Simulation summary

Cd2SeTe (R-3m); DFT-PBEsol; mass per unit volume 7.331 g/cm³; average nearest-neighbour interatomic distance 2.868 Å; cell length a 4.075 Å; c-axis lattice parameter 20.39 Å; ⟨d⟩ from the Cd site to its 6 NNs 2.904 Å
lead zinc oxide PbZnO2 (Pmma, no. 51); rVV10; mass per unit volume 6.926 g/cm³; average nearest-neighbour interatomic distance 2.120 Å; cell length a 5.764 Å; unit-cell parameter b 5.801 Å; c-axis lattice parameter 4.368 Å; ⟨d⟩ from the Pb site to its 4 NNs 2.396 Å
mercury thallium aluminum telluride HgTlAlTe4 (I-4, no. 82); DFT-PBEsol; mass per unit volume 6.753 g/cm³; average nearest-neighbour interatomic distance 2.703 Å; cell length a 6.098 Å; c-axis lattice parameter 12.46 Å; ⟨d⟩ from the Tl site to its 4 NNs 2.897 Å
B3AlN4 (P-43m); DFT-PBEsol; mass per unit volume 3.439 g/cm³; average nearest-neighbour interatomic distance 1.637 Å; cell length a 3.820 Å; ⟨d⟩ from the B site to its 4 NNs 1.617 Å
zirconium molybdenum oxide ZrMoO5 (Pmn21, no. 31); DFT-PBEsol; mass per unit volume 4.432 g/cm³; average nearest-neighbour interatomic distance 1.882 Å; cell length a 3.829 Å; unit-cell parameter b 3.930 Å; c-axis lattice parameter 13.30 Å; ⟨d⟩ from the Mo site to its 6 NNs 1.937 Å
aluminum tantalum carbide AlTaC2 (P3m1, no. 156); DFT-PBEsol; mass per unit volume 8.149 g/cm³; average nearest-neighbour interatomic distance 2.036 Å; cell length a 3.404 Å; c-axis lattice parameter 14.13 Å; mean first-shell distance at the Ta site 2.134 Å
vanadium(IV) sulfide (Pa-3, no. 205), (001)-plane biaxial strain: -2%; DFT-PBEsol; mass per unit volume 4.109 g/cm³; average nearest-neighbour interatomic distance 2.344 Å; shortest center-to-vertex distance in the S coordination polyhedron 2.344 Å; maximum first-shell bond length around sulfur 2.606 Å; ε⊥ (normal to the (001) plane) 1.349 %
zinc tin nitride (P-6m2, no. 187); PBE+D3(BJ); mass per unit volume 5.912 g/cm³; average nearest-neighbour interatomic distance 1.993 Å; cell length a 3.452 Å; c-axis lattice parameter 5.774 Å; ⟨d⟩ from the Sn site to its 3 NNs 1.993 Å
scandium aluminum nitride ScAl7N8 (Cm, no. 8); DFT-PBEsol; mass per unit volume 3.300 g/cm³; average nearest-neighbour interatomic distance 1.898 Å; cell length a 9.992 Å; unit-cell parameter b 6.346 Å; c-axis lattice parameter 5.490 Å; cell angle beta (conventional cell) 90.06 °
ruthenium silicide Ru3Si (Fm-3m, no. 225); DFT-PBEsol; mass per unit volume 10.39 g/cm³; average nearest-neighbour interatomic distance 2.581 Å; cell length a 5.961 Å; ⟨d⟩ from the Ru site to its 8 NNs 2.581 Å
intermetallic SrInSn (P63/mmc, no. 194); DFT-r2SCAN; mass per unit volume 5.622 g/cm³; average nearest-neighbour interatomic distance 3.076 Å; cell length a 4.817 Å; c-axis lattice parameter 18.88 Å; ⟨d⟩ from the In site to its 7 NNs 3.152 Å
hafnium tantalum silicide HfTaSi2 (Pmmm, no. 47); DFT-PBEsol; mass per unit volume 10.68 g/cm³; average nearest-neighbour interatomic distance 2.640 Å; cell length a 3.682 Å; unit-cell parameter b 3.785 Å; c-axis lattice parameter 4.637 Å; ⟨d⟩ from the Ta site to its 12 NNs 2.865 Å
TiWO5 (I4mm); DFT-r2SCAN; mass per unit volume 4.244 g/cm³; average nearest-neighbour interatomic distance 1.849 Å; cell length a 5.145 Å; c-axis lattice parameter 9.216 Å; ⟨d⟩ from the Ti site to its 5 NNs 1.887 Å
CdZnIn4O8 (F-43m), +2% biaxial strain in the (110) plane; DFT-PBEsol; mass per unit volume 6.710 g/cm³; average nearest-neighbour interatomic distance 2.135 Å; shortest center-to-vertex distance in the Zn coordination polyhedron 2.059 Å; maximum first-shell bond length around zinc 2.104 Å; ε⊥ (normal to the (110) plane) -1.830 %
niobium tantalum vanadium silicide NbTaV2Si4 (Pmm2, no. 25); DFT-PBEsol; mass per unit volume 7.100 g/cm³; average nearest-neighbour interatomic distance 2.552 Å; cell length a 3.102 Å; unit-cell parameter b 7.908 Å; c-axis lattice parameter 4.654 Å; ⟨d⟩ from the Ta site to its 12 NNs 2.759 Å
RbCsAu6S4 (Cm); DFT-PBE; mass per unit volume 6.898 g/cm³; average nearest-neighbour interatomic distance 2.523 Å; cell length a 21.20 Å; unit-cell parameter b 4.459 Å; c-axis lattice parameter 8.491 Å; cell angle beta (conventional cell) 113.6 °